Simulation summary

the reaction Hf(N(CH3)2)2(NH2)(Cp)* → Hf(HN(CH3)2)(N(CH3)2)Cp(NH)* on Hf/N-terminated HfN(100) by r2SCAN+rVV10//rev-vdW-DF2 (remark: this method puts whole depositions too far uphill) → ΔrE for separately adsorbed species 0.93 eV
the reaction CH3OH* → CH3* + OH* on Mo(110) precovered with 10.7 O per nm², 1.12 nm² cell by rev-vdW-DF2 (remark: not checked against measurements; the layer has a lower arrangement that the search missed) → ΔrE for separately adsorbed species -1.37 eV
Al(C2H5)3Cl* dissociating to Al(C2H5)3* + Cl* on Al/Cu-terminated θ-CuAl2(101) by optB88-vdW//rev-vdW-DF2 (remark: this method puts whole depositions too far uphill) → ΔrE for separately adsorbed species -0.26 eV
bare β-Si3N4(0001), reaction Ti(NMe2)4 → Ti(NMe2)3* + NMe2* (dissociative adsorption), 1.50 nm² surface cell by rev-vdW-DF2//r2SCAN+rVV10 (remark: not checked against measurements; other bonds change too) → reaction energy ΔE (separated reactants → product) -6.40 eV
reaction HCOOH* → HCO* + OH* on Rh(211) precovered with 1.7 (Cp) per nm², 1.78 nm² surface supercell by r2SCAN+rVV10//rev-vdW-DF2 (remark: not checked against measurements; the search may have missed a lower arrangement of the layer; the slab's lower magnetic state isn't used) → ΔrE for separately adsorbed species -0.65 eV
reaction Cu(hfac)* → Cu* + hfac* on Al/Cu-terminated η2-CuAl(001) (axes b < c < a), hfac: hexafluoroacetylacetonate by RPBE//rev-vdW-DF2 (remark: this method puts whole depositions too far uphill) → ΔrE for separately adsorbed species 0.01 eV
TiSi2(131) surface step Si2Cl6(ad) → SiCl2SiCl3(ad) + Cl(ad) (Strukturbericht C54, Si/Ti-terminated, cell edges a < b < c) by RPBE//rev-vdW-DF2 (remark: not checked against measurements) → ΔrE for separately adsorbed species -2.32 eV
reaction Zr(CH3O)(MeCp)(CH3)* → Zr(CH3O)(MeCp)* + CH3* on Al-terminated D023-ZrAl3(110) by rev-vdW-DF2 (remark: this method puts whole depositions too far uphill) → ΔrE for separately adsorbed species -0.27 eV
otherwise H-passivated Si(110) surface, reaction F* + H* → HF(g) (recombinative desorption) at two top atoms that face each other across a trough (Si-F and Si-H), surface cell area 1.25 nm² by HSE06-D3(BJ)//r2SCAN+rVV10 with a ωB97M-V cluster correction (remark: not checked against measurements) → ΔE(ads. products), pre-desorption reaction energy 3.30 eV
HfSiO4 glass, reaction Si-O + NH3 → Si-NH2 + H-O of one molecule with one Si-O bond, site-averaged over 3 representative bonds by PBE0-D3(BJ) on r2SCAN+rVV10 geometries (remark: the same calculation in r2SCAN+rVV10 missed its lab check on reaction energies; a learned potential made the glass; the search is unsure in glasses with a metal; at some sites the attacked bond doesn't fully break; at some sites the search may have missed a lower form) → ΔrE relative to the infinitely separated molecule and glass, negative if exoergic 0.19 eV
reaction Ru(chd)(CO)3* → Ru(CO)3* + chd* on Al/Ru-terminated RuAl(110), chd: 1,3-cyclohexadiene by RPBE//rev-vdW-DF2 (remark: this method puts whole depositions too far uphill) → ΔrE for separately adsorbed species -0.30 eV
dissociation step N$_2$H$_4$(ad) → 2 NH$_2$(ad) on Ir(111) initially covered with 3.1 × 10¹⁴ acac per cm², 1.61 nm² cell, acac: acetylacetonate by r2SCAN+rVV10//rev-vdW-DF2 (remark: not checked against measurements; the layer rearranges into a higher form than its reference, and a lower one may exist; the layer rearranges into a lower form than its reference; the layer has a lower arrangement that the search missed; the search may have missed a lower arrangement of the layer) → ΔrE for separately adsorbed species 0.10 eV
reaction Ti(CH3)Cp2* → TiCp2* + CH3* on N/Ti-terminated TiN(100) by optB88-vdW//rev-vdW-DF2 (remark: this method puts whole depositions too far uphill) → ΔrE for separately adsorbed species 0.75 eV
the reaction HCOOH* → HCO* + OH* on Ru(0001) precovered with 1.3 dmbd per nm², 1.59 nm² cell, dmbd: 2,3-dimethylbutadiene by rev-vdW-DF2 (remark: not checked against measurements; an adsorbed state may be short-lived) → ΔrE for separately adsorbed species -0.41 eV
hydroxylated m-HfO2(-111) slab carrying 2.3 terminal OH and 2.3 bridging OH groups per square nanometre, reaction O-TaCl4* + H2O → O-TaCl3(OH)* + HCl (co-reactant's ligand exchange; following O-H* + TaCl5 → O-TaCl4* + HCl; the grafted Ta is bonded to two O of the surface), 1.31 nm² surface cell by rev-vdW-DF2//r2SCAN+rVV10 (remark: not checked against measurements; the reference surface relaxed to a lower form; the surface rearranged as it relaxed) → E_rxn (non-interacting reactants to non-interacting products) 0.13 eV, net energy change from isolated reactants to isolated products at the most favorable site examined -0.23 eV
H/Si0.5Ge0.5(100)-(2×1) at a coverage of one H on each dimer atom, etch step (*Ge)(*Si)GeH2 + H(g) → (*Ge)GeH3 + *Si• (H• breaking the Ge-Si back bond, from the Ge side; once the site has reacted with 1 H2), at a site with one Ge that starts bonded to H at 1.53, H at 1.54, Si at 2.39 and Ge at 2.43 Å, whose 2.39 Å bond breaks, 1.22 nm² cell by HSE06-D3(BJ)//r2SCAN+rVV10 with a CCSD(T) cluster correction (remark: not checked against measurements; one random arrangement of the alloy) → product energy relative to the separated reactants -0.90 eV
the reaction Co(PF3)2* → Co(PF3)* + PF3* on Co/Si-terminated CoSi2(110) by optB88-vdW//rev-vdW-DF2 (remark: this method puts whole depositions too far uphill) → ΔrE for separately adsorbed species -1.46 eV
SiH2I2* ⟶ SiHI2* + H* on a 6.3 nm⁻² I-precovered, Si-terminated PtSi(011) surface (b < a < c), 1.58 nm² surface supercell by RPBE//rev-vdW-DF2 (remark: not checked against measurements; the surface itself rearranges) → ΔrE for separately adsorbed species 1.99 eV
otherwise clean Ge(001)-2×1, reaction SiH3* → SiH2* + H* (decomposition of an adsorbed fragment; the group's H moves to a surface Ge atom that is three or more bonds from its site, and its Si atom bonds to a surface Ge atom that is two bonds from its site) at the two atoms of one dimer (Ge-SiH3 and Sn-H), 2.56 nm² cell by HSE06-D3(BJ)//r2SCAN+rVV10 (remark: not checked against measurements; a bare dimer is flat rather than buckled in some state) → reaction energy (negative = exothermic) 0.38 eV, reaction energy to the product, at the best site found -0.13 eV
4H-SiC(11-20) covered with H, reaction Cl(g) + H* → HCl(g) (abstraction by a radical) at a surface Si atom, surface cell area 1.07 nm² by rev-vdW-DF2//r2SCAN+rVV10 (remark: not checked against measurements; other bonds change too) → reaction energy with both reactants and products at infinite separation -0.73 eV, energy of the adsorbed products relative to the separated reactants, before desorption -1.16 eV, desorption energy of the gas-phase product 0.43 eV
amorphous SiO2 with 4.1 OH per nm², reaction O-H* + O-La(OH)2* → (O)2La(OH)* + H2O (condensation; following O-H* + LaCp3 → O-La(C5H5)2* + CpH and then O-La(C5H5)2* + H2O → O-La(C5H5)(OH)* + CpH and then O-La(C5H5)(OH)* + H2O → O-La(OH)2* + CpH; the grafted La is bonded to two O and three OH of the surface), 1.45 nm² cell by RPBE//r2SCAN+rVV10 (remark: not checked against measurements; one patch of a glass that a learned potential made; other bonds change too; the initial surface has a lower form) → E(separated products) − E(initial state) 0.32 eV, ΔE to the adsorbed products (before desorption) -0.28 eV
H-transfer step from adsorbed CH3CHO to the Pt(111) surface, CH3CHO* → CH3CO* + H* by optB88-vdW//rev-vdW-DF2 (remark: not checked against measurements) → ΔrE for separately adsorbed species -0.81 eV
the reaction SiH3CH3* → CH3* + SiH3* on Si-terminated tetragonal MoSi2(112) precovered with 16.9 F per nm², 1.24 nm² cell by rev-vdW-DF2 (remark: not checked against measurements; the surface itself rearranges; the layer rearranges into a higher form than its reference, and a lower one may exist; the layer has a lower arrangement that the search missed; may include a further rebuilding of the surface) → ΔrE for separately adsorbed species 1.10 eV
reaction Ta(N(CH3)2)5(NH)* → Ta(HN(CH3)2)(N(CH3)2)4N* on N-terminated ε-TaN(10-11) by r2SCAN+rVV10//rev-vdW-DF2 (remark: this method puts whole depositions too far uphill) → ΔrE for separately adsorbed species -0.03 eV
the reaction cyclo[C(CHCH3)CHCHCHCH]* → cyclo[C(CHCH2)CHCHCHCH]* + H* on Ni/Si-terminated NiSi(010) (axes b < a < c) by r2SCAN+rVV10//rev-vdW-DF2 (remark: not checked against measurements) → ΔrE for separately adsorbed species -0.06 eV
elementary step Al(CH3CH(CH2)CH3)2* + NiCl2* → Al(CH3CH(CH2)CH3)2Cl* + NiCl* over NiAl(100) with Al termination by rev-vdW-DF2 (remark: this method puts whole depositions too far uphill) → ΔrE for separately adsorbed species 0.07 eV
fluorinated beta-Ga2O3(010), 11.6 F/nm², ligand transfer F* + SiBr(CH3)3 → Br* + SiF(CH3)3, which hands Br to a top Ga atom (originally bonded to 3 F and 2 O), surface unit cell of 1.37 nm² by HSE06-D3(BJ)//r2SCAN+rVV10 (remark: not checked against measurements; the ligand ends on another atom; the surface is metastable, as it has a lower form) → E(separated products) − E(most strongly bound state found) 1.08 eV
Ta(110) with 7.3×10¹⁴ F/cm² on its terrace, etch step *TaF2 + *F → TaF3(g) (the Ta is an adatom, and takes F from the terrace), surface unit cell of 1.23 nm² by rev-vdW-DF2//r2SCAN+rVV10 (remark: not checked against measurements) → reaction energy with the adsorbed products as the final state 0.72 eV, energy change to the adsorbed product in its lowest-energy binding mode found 0.49 eV
amorphous SrTiO3, reaction Sr-O + HCl → Sr-Cl + H-O of one molecule with one Sr-O bond, at one 2.44 Å bond picked for a low product, with the attacked Sr bonded to 7 O, and the leaving O to 1 Ti and 3 Sr at angles of 100°, 105° and 111° to the bond by PBE0-D3(BJ) on r2SCAN+rVV10 geometries (remark: the same calculation in r2SCAN+rVV10 missed its lab check on reaction energies; a learned potential made the glass; other bonds change too; the search is unsure in glasses with a metal; the molecule splits at another bond first; the attacked bond doesn't fully break) → ΔrE relative to the infinitely separated molecule and glass, negative if exoergic -2.13 eV
Al2SiO5 glass, reaction Si-O + HCl → Si-Cl + H-O of one molecule with one Si-O bond, lowest among the bonds of this kind examined by PBE0-D3(BJ) on r2SCAN+rVV10 geometries (remark: the same calculation in r2SCAN+rVV10 missed its lab check on reaction energies; a learned potential made the glass; the search is unsure in glasses with a metal) → ΔrE relative to the infinitely separated molecule and glass, negative if exoergic -0.04 eV
hydrogenated amorphous silicon carbide (SiC:H) with 42% H (modelled as Si40C44H60), reaction Si-Si + H2S → Si-SH + H-Si of one molecule with one Si-Si bond, at one 2.39 Å bond picked as typical, with the attacked Si bonded to 1 H, 2 C and 1 Si, and the leaving Si to 2 C and 2 Si at angles of 95°, 115° and 130° to the bond by r2SCAN+rVV10 (remark: this method missed its lab check on reaction energies; the glass is a bond-switching model) → ΔrE relative to the infinitely separated molecule and glass, negative if exoergic 1.26 eV
bare InAs(110), etch step (*AsH)(*Cl)InCl2 → the surface without it + InCl3(g) (InCl3 leaving; once the site has reacted with 3 HCl), 1.57 nm² cell by r2SCAN+rVV10 (remark: not checked against measurements; it's only for a move to another site) → reaction energy with the adsorbed products as the final state 0.00 eV